scalar-relativistic MP2 run on single gas-phase pair of neutral Sr and W atoms, lowest electronic state found, head-on collision, vs. center-of-mass energy (remark: not checked against measurements; lacks spin-orbit coupling, which matters here) finished: r_min(E = 3 eV) = 1.957 Å, r_min(E = 10 eV) = 1.690 Å, r_min(E = 30 eV) = 1.456 Å, r_min(E = 100 eV) = 1.180 Å
HSE06 on r2SCAN geometries run on amorphous 1:3:6 indium-gallium-zinc oxide, O atom (neighbours Zn at 1.90 Å (which has 4 O), Zn at 1.97 Å (4 O), Zn at 2.00 Å (4 O), Zn at 2.09 Å (5 O); 3.06 Å from the defect) at an O vacancy holding one H (charge -1; as H on metal; the missing O was bonded to 2 Ga and 2 Zn; nearest metals Ga at 1.3 Å, Zn at 1.8 Å, Zn at 2.0 Å, Zn at 3.1 Å and Ga at 3.6 Å) (remark: such values missed their lab check; a learned potential made the glass; metals trap two of the electrons, and in HSE06 such forms are almost never as stable as charge +1; includes a lasting rearrangement of the glass) finished: C_Q (e²qQ/h) of ¹⁷O = 2.12 MHz, EFG asymmetry parameter η = 0.17
DD-r2SCAN run on monoclinic HfO2 (P21/c), C substitutional on O (CO), O site with Hf coordination number 3 and average bond distance 2.08 Å, supercell moment 0 μB for charge +4, 1 μB for charge +3, metastable atomic arrangement for charge +3 (remark: it has rearranged away from the named sites; the host also self-traps holes; such values missed their lab check) finished: vertical luminescence energy for valence-band hole capture, initial defect charge +3 = 1.73 eV, vertical optical ionization energy, hole to the valence band, initial charge state +4 = 4.56 eV
HSE06+D3(BJ)//r2SCAN+rVV10 run on a 4-atom Ta cluster on monolayer 1T-HfS2, lowest form found, unreacted with the surface (remark: the same calculation in r2SCAN+rVV10 missed its lab check; rests on an intact structure that is metastable against reacting with the surface; the program warned about an electronic state) finished: cluster binding energy per atom vs. separated adatoms on the surface (positive = bound) = 0.34 eV, average binding energy per atom of the supported cluster, free-atom reference (positive = bound) = 5.55 eV, reaction energy for dissociation into adsorbed fragments of 2 and 2 atoms = 3.41 eV
r2SCAN molecular dynamics run on SiO2, O primary knock-on atom (PKA), α-quartz type, 2-fold Si coordination, 180 atoms per supercell, 0 K, a single 39.1 eV knock-on event about 3° off [11-20], at 22° to the vector to a bonded atom, aimed 0.3 Å wide of the O atom 4.9 Å downrange finished: ΔE_pot at 314.23 fs (relative to the pristine crystal) = 17.22 eV, ΔE_pot at 468.65 fs (relative to the pristine crystal) = 14.22 eV
r2SCAN run on Σ3 (111)[1-10] symmetric tilt grain boundary in fcc Cu, normal tensile loading at 0 K, zero lateral strain, bicrystal of 12 sites, 2.5 Å minimum width, 12 Å GB spacing, cutoff 450 eV finished: mean lateral stress (at the highest normal stress, tension positive) = 8.6 GPa, shear stress on the boundary plane (at the highest normal stress) = 0.0 GPa
B2GP-PLYP-D3(BJ)//ωB97X-D3(BJ) run on gas-phase dissociative electron attachment e⁻ + SeMeBr → SeBr⁻ + CH3 (remark: not checked against measurements) finished: 0 K thermochemical threshold energy = 0.10 eV
r2SCAN+rVV10 run on amorphous Si3N4 with 4.3 NH2 and 4.3 NH per nm², reaction N-H* + MoO2(acac)2 → N-MoO2(acac)* + Hacac (MoO2(acac)2 = bis(acetylacetonato)dioxomolybdenum) at a full inhibitor layer of acetic acid (bound by AcOH + NH2* → C2H3O2* + NH3; 4.3 per nm²), 1.16 nm² cell (remark: an unconfirmed saddle; one patch of a glass that a learned potential made; the slab has a lower form) finished: Bader charge of the reacting N atom at the transition state = -2.04 e, Bader charge of the reacting H atom at the transition state = 0.59 e, Bader charge of the reacting Mo atom at the transition state = 2.68 e, Bader charge of the reacting O atom at the transition state = -1.22 e